- intermetallic PtPd$_3$Au$_2$ in #123, neutral antisite Pt on the Au sublattice, 24-atom cell, chemical potentials of the pure elements: LDA (remark: doubtful: it includes the strain energy of another functional's geometry) energy of formation 0.3 eV
- intermetallic CoPt$_3$Ni$_3$, (010)-oriented film, thickness: approx. 7 Å, indexing: ordered cell, substitution: Pd for outermost Pt: HSE06 vacuum work function 4.8 eV
- potassium palladium hydride KPdH in #63, (100) surface plane, film thickness 10.9 Å: HISS+SOC computed direct band gap 1.944 eV
- indium bismuth telluride In$_3$BiTe$_4$ in #139: SG4 electronic density of states near the Fermi level (within about 0.4 eV) 0.477 states/eV per atom
- intermetallic Y$_2$PdCuAl$_4$ in #38, (010) surface plane, film thickness 4.2 Å: HSE06 electronic density of states near the Fermi level (within about 0.2 eV) 0.442 states/eV per atom
- strontium palladium copper arsenide Sr$_2$PdCuAs$_2$ in #187, La substitutional on Sr, substituted fraction x = 1/8: HSE06 (remark: doubtful) energy of substitution -1.1 eV
- intermetallic CoPtPdNi in #119, (100) surface plane, film thickness 3.8 Å: HSE06 electronic density of states near the Fermi level (within about 0.2 eV) 0.385 states/eV per atom, electron spin polarization in an energy window around E$_F$ -21.30 %, max. atomic spin moment m$_s$ 2.438 μB
- lithium platinum oxide Li$_8$PtO$_6$ in #148, N substitutional on O, x_N = 16.7%: PBEsol net spin magnetization integrated over the cell 1 μB, max. atomic spin moment m$_s$ 0.489 μB
- rhodium palladium arsenide RhPdAs, (10$\bar{1}$0)-oriented film, approximately 11 Å thick, indexed in the unit cell of the ordered structure: PBEsol a-axis lattice constant 3.663 angstrom, lattice parameter b 6.424 angstrom, mean nearest-neighbor separation 2.435 angstrom, thickness between the outermost atoms 9.607 angstrom
- L21 MnFe$_2$Si, Ru substitutional on Fe, substituted fraction x = 1/16: MS-PBEl (remark: doubtful) electronic density of states near the Fermi level (within about 0.4 eV) 0.601 states/eV per atom, electron spin polarization in an energy window around E$_F$ 92.37 %, net spin magnetization integrated over the cell 24 μB, max. atomic spin moment m$_s$ 2.537 μB
- strontium silver chromium selenide SrAgCrSe$_3$ in #11, neutral Sr vacancy, 24-atom cell, chemical potentials of the pure elements: MACE-MPA-0 (machine-learned potential) energy of formation 4.1 eV
- CuIrS2 in P21/m, Ti substituting for Ir, 1 in 8: r2SCAN a-axis lattice constant 6.126 angstrom, lattice parameter b 3.587 angstrom, c-axis lattice parameter 7.018 angstrom, mean dopant-site bond length (CN = 6) 2.510 angstrom, atomic volume change ΔΩ/Ω$_0$ -0.225 %